First-principles data

| Compound | Space group | System | Method | Remark | Surface energy [J/m²] |
|---|---|---|---|---|---|
| Ca2PtO4 | Pbam | (100) surface, 14.3 Å film | MACE-MPA-0+D3(BJ) (machine-learned potential) | - | 2.01 |
| fergusonite LaNbO4 | C2/c | (110) surface, 4.9 Å film | PBEsol | - | 0.91 |
| Li$_{2}$TlAsS$_{4}$ | I-42m | (100) slab, t$_{film}$ = 9.9 Å | HSE06 | - | 0.23 |
| Cd$_{4}$ZnSeTe$_{4}$ | Cm | (010) slab, t$_{film}$ = 4.5 Å | MS0 | doubtful: it includes the strain energy of another functional's geometry | 0.21 |
| PtAg$_{3}$ | I4/mmm | (100) slab, t$_{film}$ = 8.1 Å | r2SCAN | - | 1.24 |
| Ni5Ga6 | Immm | (001) surface, 17.8 Å film | r2SCAN | - | 1.28 |
| CsSnSb | P6$_{3}$mc | (11-20) slab, t$_{film}$ = 6.7 Å | PET-OMat-S (machine-learned potential) | - | 0.17 |
| TlCuTiTe$_{3}$ | P2$_{1}$/m | (010) slab, t$_{film}$ = 7.8 Å | r2SCAN | - | 0.30 |
| W5As4 | I4/m | (110) surface, 13.6 Å film | r2SCAN | - | 1.09 |
| antiferroelectric sodium cyanide | - | (001) slab, t$_{film}$ = 19.4 Å | HSE06 | - | 0.44 |
| UPAs | P4/nmm | (100) slab, t$_{film}$ = 7.6 Å | r2SCAN | doubtful: it includes the strain energy of another functional's geometry | 1.38 |
| manganese(II) carbonate | P2/c | (001) slab, t$_{film}$ = 11.6 Å | r2SCAN+rVV10 | not the ground state | 0.65 |
| diindium tritelluride | R-3c | (0001) slab, t$_{film}$ = 10.0 Å | LDA | doubtful: it includes the strain energy of another functional's geometry | 0.11 |
| Ag$_{8}$Cu | P-1 | (010) slab, t$_{film}$ = 9.7 Å | SevenNet-0 (machine-learned potential) | - | 0.87 |
| Cs3F2Cl | P-3m1 | (10-10) surface, 11.4 Å film | r2SCAN+rVV10 | - | 0.44 |
| BaZnAlSi$_{2}$ | I-4m2 | (100) slab, t$_{film}$ = 4.4 Å | PBEsol | - | 0.84 |
| Ru$_{4}$Ni | Immm | (010) slab, t$_{film}$ = 5.5 Å | PET-OMat-S (machine-learned potential) | - | 2.91 |
| SrAg2GeSi | I4mm | (100) surface, 4.4 Å film | PBEsol | - | 1.02 |
| cubic lithium sulphide | - | (110) slab, t$_{film}$ = 22.1 Å | LDA (VWN) | doubtful: it includes the strain energy of another functional's geometry | 0.62 |
| AlB$_{2}$PAs$_{2}$ | Imm2 | (100) slab, t$_{film}$ = 8.8 Å | r2SCAN | - | 1.08 |
| FeRh$_{2}$Pt | I-4m2 | (100) slab, t$_{film}$ = 5.7 Å | vdW-DF-C09 | doubtful: it includes the strain energy of another functional's geometry | 2.97 |
| Pt$_{3}$In$_{8}$Ga | Pm-3m | (111) slab, t$_{film}$ = 11.1 Å | r2SCAN+SOC | doubtful: it includes the strain energy of another functional's geometry | 0.79 |
| Zr$_{2}$TiVC$_{4}$ | R3m | (11-20) slab, t$_{film}$ = 7.9 Å | LDA | doubtful: it includes the strain energy of another functional's geometry | 3.37 |
| NbNi$_{4}$P$_{2}$ | P4$_{2}$/mnm | (001) slab, t$_{film}$ = 3.5 Å | PBEsol | - | 2.28 |